Calculated properties

HSE06 gives O$_{\mathrm{N}}$–Si$_{\mathrm{Al}}$ in aluminum nitride (AlN) (charge -1, spin 1/2, about Cs symmetry, nucleus: N with 4 Al at 1.88 to 1.90 Å, 3.62 Å from the atom with the most spin, mean of 2 alike) a net p-electron spin within the atom's projector augmented-wave sphere of 0.015 electrons. TASK gives P on Si's site near the interface of nitrided SiO2 on the polar faces of 4H-SiC (3.3 Å into the 4H-SiC from interface 1, the Si face, (0001), of 4H-SiC against nitrided SiO2) (remark: one site in one model; a metastable level in HSE06; the same calculation in HSE06 missed its lab check) a +1/0 CTL referenced to the 4H-SiC VBM of 2.85 eV and a 0/-1 CTL referenced to the 4H-SiC VBM of 2.64 eV. RPBE predicts that Nb$_{\mathrm{Zr}}$–v$_{\mathrm{Zr}}$ in cubic NZr (in the lowest form on its migration path) (remark: a rival form or path lies close; not checked against measurements) has an algebraically smallest eigenvalue of P$_{ij}$, the elastic dipole tensor (positive if the crystal expands) of -9.2 eV, a middle principal value of the elastic dipole tensor P$_{ij}$ (positive = expands the crystal) of -8.6 eV and an elastic dipole tensor, max. principal value (> 0 for expansion) of -8.6 eV. r2SCAN predicts that Sn substituting for Ga at an undissociated screw dislocation in gallium arsenide (GaAs) (space group No. 216) (Burgers vector 1/2⟨110⟩, line along ⟨110⟩, core structure: glide set, reconstructed with a double period, one defect per 16.0 Å of line) (remark: this method missed its lab check in Si) has a binding energy to the dislocation (positive = attractive) at a Fermi level 0.14 eV above the VBM of 0.47 eV and a binding energy to the dislocation (positive = attractive) at a Fermi level 0.79 eV above the VBM of 0.75 eV.